First-principles data

At the r²SCAN level, scandium zirconium bismuth arsenide (Sc₂Zr₂BiAs) (I4mm, No. 107) shows a mean imaginary part of the interband dielectric function from 800 to 2500 nm of 34.